Simulation summary

* loss of Br⁻ from SO2Br on gas-phase electron attachment to leave neutral SO2: B2GP-PLYP-D3(BJ)//ωB97X-D3(BJ) (remark: not checked against measurements) thermodynamic threshold energy at 0 K -3.26 eV
* α-PbO2-structured TiO2 with 2 Ga_Ti and 2 Sb_Ti substitutions in 8 formula units, most stable of the configurations tested, unstressed C2/c structure: r2SCAN+rVV10 (remark: not checked against measurements; the α-PbO2-type cell's phonons weren't tested) shortest unit-cell edge 4.531 Å, second-longest unit-cell edge 4.961 Å, longest lattice parameter 5.532 Å, V per formula unit 31.08 Å3, maximum deviation of the atoms from their ideal crystallographic positions 0.10 Å
* RuAl (space group Pm-3m), Ge(Ru), element-rich limits at μi = μi(pure element) or where a vacancy formation energy reaches zero, other compounds neglected: RPBE on r2SCAN geometries (remark: not checked against measurements) solution energy of Ge under Ru-rich conditions, relative to bulk Ge 0.94 eV, solution energy of Ge under Al-rich conditions, relative to bulk Ge -0.33 eV
* gadolinium-doped TiO2 anatase (2 Gd in place of titanium and 1 vacant oxygen site in 12 formula units), lowest-energy config. found, stress = 0, SG P1, ideal anatase axes, a ≤ b, single domain, const. strain, T = 0 K: r2SCAN+rVV10 with PBEsol's Born charges and ε∞ (remark: this method missed its lab check; the anatase cell is partly reconstructed) minimum eigenvalue of the total (electronic + ionic) dielectric tensor 24.5, middle eigenvalue of ε_static 26.9, maximum principal static relative permittivity 37.1